Calculated properties

gas-phase dissociative electron attachment e⁻ + Te(SiMe3)F → TeF⁻ + SiMe3 by CCSD(T)//ωB97X-D3(BJ) (remark: not checked against measurements) -> thermochemical threshold at 0 K 0.68 eV
splitting of chemisorbed CHNH2 into adsorbed CNH2 and a hydrogen adatom on Al-terminated RuAl(100) by RPBE//rev-vdW-DF2 (remark: not checked against measurements) -> energy of reaction with all species adsorbed separately 0.47 eV